Computed values

According to r²SCAN, tetragonal AuSn3Se2(110) surface [No. 139] has a work function of 4.14 eV. At the HSE level, tetragonal NaCuIn2S4 [No. 82] shows an E_form of -0.79 eV/atom. According to r2SCAN+rVV10, tetragonal PrCd2Sb [No. 123] has a rigidity modulus of 28 GPa and a Young's modulus of elasticity of 73 GPa. According to HSE06 with spin-orbit coupling where it matters, at 300 K, monoclinic CuInW2O8 [No. 15] has a density of states effective mass for electrons m_de with the HSE06 hybrid functional of 4.05 m_0. According to r²SCAN, wurtz-stannite Ag2CdSiS4 has an E_form of -0.58 eV/atom. According to r²SCAN, rhombohedral Sc2BiSe(10-14) surface [No. 166] has a surface energy σ of 0.45 J/m2. At the HSE06+D3 level, KCdCl3 [Pnma] shows a volume per atom of 24.8 Å3/atom. At the r²SCAN level, trigonal Tl2WO4(0001) surface [No. 164] (remark: may be polar) shows a surface energy σ of 0.36 J/m2. According to r²SCAN, Lu7Ni2Te2 [Imm2] has an E_form of -0.70 eV/atom. According to r²SCAN, the dilute limit of B doping in orthorhombic HfNb2C2 [No. 71] has a ΔH_sol(B on C site) of -0.87 eV, a C-site substitutional solution enthalpy of B at solute saturation of 0.77 eV and a change in supercell volume on replacing one carbon atom with boron of 2.9 Å3. According to r2SCAN+U, orthorhombic CaNiVO(PO4)2 [No. 62] has a magnetization M of 0.00 μ_B/atom. According to r2SCAN+rVV10, tetragonal Cd11Zn4IrTe16 [No. 121] has a magnetization M of 0.00 μ_B/atom. At the r²SCAN level, cubic Hf3Ta3N [No. 227] shows a magnetization M of 0.00 μ_B/atom. According to r²SCAN, an interstitial Cl atom in cubic RbPrB12 [No. 225] (remark: 4f moments left out) has a binding energy E_b of one inserted Cl atom of -4.26 eV, a volume occupied by a single inserted Cl atom of 29.7 Å3 and a total magnetic moment of the cell with one extra Cl atom relative to the pristine cell of 0.00 Bohr magnetons. At the r2SCAN+U+rVV10 level, rhombohedral YCr(BO3)2 [No. 148] shows a rigidity modulus of 79 GPa and a Young's modulus of elasticity of 206 GPa. At the r2SCANh level, monoclinic MnGe23O48 [No. 5] shows a ρ of 4.23 g/cc and a formation energy ΔE_cp relative to the most competing phases of 80 meV atom⁻¹. At the r²SCAN level, orthorhombic TiMoB2(013) surface [No. 38] shows a surface energy σ of 3.61 J/m2. At the GGA-PBEsol level, Pt3Sn2Sb4 [Pm] shows a rigidity modulus of 44 GPa and a Young's modulus of elasticity of 116 GPa. Measurements on MgO (Fm-3m) find a band gap of 7.6 eV. At the r2SCAN+rVV10 level, h-MgO [P63/mmc] shows a computed energy band gap of 4.05 eV. According to r²SCAN, rhombohedral CuV16Si7O56 [No. 148] has a ρ of 3.02 g/cc, a formation energy ΔE_cp relative to the most competing phases of 78 meV atom⁻¹, a crystal binding energy relative to isolated atoms of 5.85 eV/atom and a density of states at the Fermi energy of 0.22 per eV per atom. At the the study of a defect (r2SCAN+rVV10, against HSE06's band edges) level, an interstitial Mg atom in trigonal AgC2N3 [No. 152] shows a mid-gap defect formation energy in the most favourable chemical-potential limit of 1.52 eV and an energy to form the interstitial from its elemental reservoir at a mid-gap Fermi level of -1.65 eV. According to HSE, monoclinic Na2ZrO3 [No. 15] has a volume per atom of 12.1 Å3/atom. At the r²SCAN level, tetragonal SrPd4Te2 [No. 136] shows a bulk modulus K of 97 GPa. At the r²SCAN level, lanarkite-type Pb2MoO5 shows an energy gain on self-trapping of an excess electron of 0.55 eV, an electron polaron level below the CBM of 1.55 eV and a small electron polaron binding energy on a metal or metalloid site of 0.55 eV.